Simulation summary

Q: What does rev-vdW-DF2//r2SCAN+rVV10 give for MoO2Cl2 adsorbed on a full inhibitor layer of 1,3-diisopropylimidazol-2-ylidene (bound by IiPr + H* → C9H17N2*; 0.7 per nm²) on amorphous SiO2 with 4.1 OH per nm² (1.45 nm² cell) (remark: not checked against measurements; one patch of a glass that a learned potential made; the slab has a lower form)?
A: The adsorption energy for molecular (undissociated) adsorption, negative if favourable is -1.30 eV.

Task: estimate the RPBE//r2SCAN+rVV10 result for (diethylamino)trimethylsilane adsorbed on clean (100) surface of TiN (1.16 nm² cell) (remark: not checked against measurements).
Answer: adsorption energy for molecular (undissociated) adsorption, negative if favourable 0.88 eV

Q: What does HSE06-D3(BJ)//r2SCAN+rVV10 give for tetrakis(tert-butoxo)hafnium adsorbed on a-Si3N4 with 4.3 NH2/nm² and 4.3 NH/nm² (2.33 nm² cell) (remark: not checked against measurements; one patch of a glass that a learned potential made; the slab has a lower form)?
A: The adsorption energy for molecular (undissociated) adsorption, negative if favourable is -1.54 eV.

Task: estimate the RPBE//r2SCAN+rVV10 result for (dimethylamino)trimethylsilane adsorbed on clean W(110) (1.13 nm² cell) (remark: not checked against measurements).
Answer: adsorption energy for molecular (undissociated) adsorption, negative if favourable 0.54 eV

Task: estimate the rev-vdW-DF2//r2SCAN+rVV10 result for bis(ethylcyclopentadienyl)ruthenium adsorbed on a full inhibitor layer of aniline (bound by aniline → C6H6N* + ½ H2; 2.6 per nm²), less one molecule per cell, on clean Mo(110) (1.54 nm² cell) (remark: not checked against measurements).
Answer: adsorption energy for molecular (undissociated) adsorption, negative if favourable -0.75 eV

Task: estimate the r2SCAN+rVV10 result for H2 adsorbed on a full inhibitor layer of HCOOH (bound by HCOOH → CHO2* + ½ H2; 7.6 per nm²) on clean Ru(0001) (1.57 nm² cell) (remark: this method missed its lab check on layers' densities and losses).
Answer: adsorption energy for molecular (undissociated) adsorption, negative if favourable -0.40 eV

Task: estimate the r2SCAN+rVV10 result for AlCl3 adsorbed on a full inhibitor layer of butanethiol (bound by BuSH → C4H9S* + ½ H2; 6.1 per nm²), less one molecule per cell, on clean Cu(111) (1.48 nm² cell) (remark: not checked against measurements; the adsorbed precursor has a lower state, perhaps behind a barrier).
Answer: adsorption energy for molecular (undissociated) adsorption, negative if favourable -0.58 eV

Task: estimate the rev-vdW-DF2//r2SCAN+rVV10 result for MoCl5 adsorbed on a full inhibitor layer of isopropanol (bound by iPrOH + OH* → C3H7O* + H2O; 3.6 per nm²), less one molecule per cell, on amorphous Al2O3 surface with an OH density of 7.2 nm⁻² (1.11 nm² cell) (remark: not checked against measurements; one patch of a glass that a learned potential made; the slab has a lower form).
Answer: adsorption energy for molecular (undissociated) adsorption, negative if favourable -0.79 eV

Q: What does rev-vdW-DF2//r2SCAN+rVV10 give for (3-aminopropyl)triethoxysilane adsorbed on amorphous HfO2 surface with an OH density of 6.7 nm⁻² (1.19 nm² cell) (remark: not checked against measurements; one patch of a glass that a learned potential made)?
A: The adsorption energy for molecular (undissociated) adsorption, negative if favourable is -1.78 eV.